crystal & space group & system & method & remark & result \\
\hline
zinc-blende AsGa & F4̄3m & defect pair of oxygen incorporated on the arsenic sublattice and antisite gallium on the arsenic sublattice, charge 0, spin 1/2, about C1 symmetry, nucleus: Ga with 3 As at 2.46 to 2.50 Å and 1 Ga at 2.49 Å, 2.49 Å from the atom with the most spin & PBEsol on HSE06 geometries & - & atomic spin population (Voronoi partitioning) 0.074 electrons \\
w-AlN & - & platinum incorporated on the aluminum sublattice, charge -1, spin 1, about Cs symmetry, nucleus: Al with 4 N at 1.82 to 1.90 Å, 3.04 Å from the atom with the most spin, mean of 2 alike & HSE06 & - & quadrupole coupling constant CQ(²⁷Al) -5.14 MHz; asymmetry of the EFG tensor 0.20; atomic spin population (Voronoi partitioning) 0.012 electrons; site-projected net spin of s character (PAW sphere) 0.001 electrons; p-orbital spin population in the atom's PAW sphere 0.001 electrons; d-orbital spin population in the atom's PAW sphere 0.003 electrons \\
amorphous InGaZnO₄ surface with 6.9 OH groups per nm² & - & band of the antisymmetric Ga-O stretch of O bonded to three Ga and Zn (mixed with the Zn-O stretch of O bonded to three Ga and Zn; one mode per cell) at the reacting site before the step O-GaMe2* + H2O → O-GaMe(OH)* + CH4 (earlier: GaMe3 binds at O-H and loses Me as CH4), 1.2 nm² cell & rev-vdW-DF2 & such values missed their lab check in r2SCAN+rVV10; one small patch, and a learned potential made the glass; less sure, as it couples to atoms that were held & harm. freq. 548 cm^-1 \\
A-La₂O₃ & - & cobalt incorporated on the lanthanum sublattice, charge 0, spin 2, about Cs symmetry, nucleus: La with 7 O at 2.37 to 2.83 Å, 3.95 Å from the atom with the most spin, mean of 2 alike & PBEsol on HSE06 geometries & hardly checked against measurements for such a metal; the isotropic part lacks core polarization & ¹³⁹La Fermi contact hyperfine coupling 5.95 MHz; anisotropic ¹³⁹La hyperfine coupling constant b (A∥ = a + 2b) 0.94 MHz \\